DFT results

MACE-MPA-0 (machine-learned potential) run on La-Pd-In compound LaPd4In2 [#139] (remark: without LO-TO splitting) finished: highest zone-center phonon frequency = 204 cm-1
PBEsol run on Ba2Bi2O2Te3 [C2/m] (remark: without LO-TO splitting) finished: highest zone-center phonon frequency = 481 cm-1